[GGA-PBEsol] triclinic MgZn3Cd2S4Se2 in P1: reciprocal of the direction-averaged inverse hole effective mass = 0.376 m₀, median of the energy distribution of optical transitions = 5.631 eV, energy of mixing ΔE_mix (reference states: Mg2CdS2Se and Zn2CdS2Se, both in space group Cmc21) = 3.541 meV per atom
[r2SCAN+D3(BJ)-ATM] rhombohedral NaYSSe in R3m: reciprocal of the direction-averaged inverse hole effective mass = 0.570 m₀
[HLE17] monoclinic ZrSn3S7Se in Pm, 2D sheet, 2 layers thick: reciprocal of the direction-averaged inverse hole effective mass = 0.369 m₀
[WC] orthorhombic ScVO4 in Cmcm (remark: doubtful): reciprocal of the direction-averaged inverse hole effective mass = 2.263 m₀
[r²SCAN] monoclinic RbAlS2 in C2/c: reciprocal of the direction-averaged inverse hole effective mass = 1.677 m₀, median of the energy distribution of optical transitions = 7.829 eV
[MS-PBEl] tetragonal LaAuO in P4/nmm: reciprocal of the direction-averaged inverse hole effective mass = 0.597 m₀
[r2SCAN+D3(BJ)] rhombohedral CdBr2 in R-3m, 2D sheet, 3 layers thick (remark: doubtful): reciprocal of the direction-averaged inverse hole effective mass = 0.941 m₀
[r²SCAN] trigonal CsZnInCl6 in P312 (remark: doubtful): reciprocal of the direction-averaged inverse hole effective mass = 2.853 m₀
[DFT-LDA] orthorhombic ScTeI in Pmmn, 2D sheet, 2 layers thick: reciprocal of the direction-averaged inverse hole effective mass = 0.215 m₀
[PBEsol+D3] rhombohedral LaH2Cl in R-3m: reciprocal of the direction-averaged inverse hole effective mass = 0.431 m₀
[rVV10] Sr2ZnO2I2 in I4/mmm, sheet, 3 layers: reciprocal of the direction-averaged inverse hole effective mass = 0.508 m₀
[GGA-PBEsol] rhombohedral Li2PbGeCl6 in R3: reciprocal of the direction-averaged inverse hole effective mass = 2.884 m₀, polycrystalline shear modulus in the Voigt-Reuss-Hill approximation = 8.25 GPa, Young's modulus E in the Hill approximation = 21.67 GPa, second-order elastic constant C11 = 33.34 GPa, second-order elastic constant C12 = 19.03 GPa, second-order elastic constant C13 = 11.44 GPa
[mBJ] orthorhombic Cs2Mg2Zn6As5P in Fmm2: reciprocal of the direction-averaged inverse hole effective mass = 0.401 m₀
[r²SCAN] rhombohedral KLi2As in R-3m: reciprocal of the direction-averaged inverse hole effective mass = 0.401 m₀
[r²SCAN] tetragonal V2FeNiSn2 in I-42d: reciprocal of the direction-averaged inverse hole effective mass = 1.255 m₀, polycrystalline shear modulus in the Voigt-Reuss-Hill approximation = 59.78 GPa, Young's modulus E in the Hill approximation = 159.2 GPa, second-order elastic constant C11 = 269.4 GPa, second-order elastic constant C12 = 100.8 GPa
[optB88-vdW] rhombohedral HfS2 in R-3m, 2D sheet, 3 layers thick: reciprocal of the direction-averaged inverse hole effective mass = 0.272 m₀
[HISS] trigonal Pb2SnS2Se in P-3m1 (remark: doubtful): reciprocal of the direction-averaged inverse hole effective mass = 0.108 m₀
[GGA-PBEsol] rhombohedral KAgF6 in R-3m: reciprocal of the direction-averaged inverse hole effective mass = 4.095 m₀, polycrystalline shear modulus in the Voigt-Reuss-Hill approximation = 6.73 GPa, Young's modulus E in the Hill approximation = 17.90 GPa, second-order elastic constant C11 = 27.41 GPa, second-order elastic constant C12 = 13.87 GPa
[r²SCAN] BaSrIn4P4 in P2/m: reciprocal of the direction-averaged inverse hole effective mass = 0.124 m₀, polycrystalline shear modulus in the Voigt-Reuss-Hill approximation = 35.70 GPa, Young's modulus E in the Hill approximation = 88.02 GPa, energy of mixing ΔE_mix (reference states: SrIn2P2 and BaIn2P2, both in space group R-3m) = 4.524 meV per atom, ν (Hill average) = 0.233, longitudinal sound velocity v_l (polycrystalline) = 4.568 km/s
[vdW-DF2] KBa2BiO5 in Immm (remark: doubtful): reciprocal of the direction-averaged inverse hole effective mass = 1.855 m₀
[GGA-PBEsol] monoclinic AgAlSeSO8 in Cm (remark: doubtful): reciprocal of the direction-averaged inverse hole effective mass = 3.649 m₀
[TPSS] Hf3ZrS2Se6 in Pm, sheet, 2 layers: reciprocal of the direction-averaged inverse hole effective mass = 0.193 m₀
[r²SCAN] monoclinic Li2B2Se3S in C2: reciprocal of the direction-averaged inverse hole effective mass = 0.416 m₀, energy of mixing ΔE_mix (reference states: LiBSe2 and LiBS2, both in space group I-42d) = 2.439 meV per atom
[WC] tetragonal Cs3KV4N8 in P-4m2 (remark: doubtful): reciprocal of the direction-averaged inverse hole effective mass = 0.248 m₀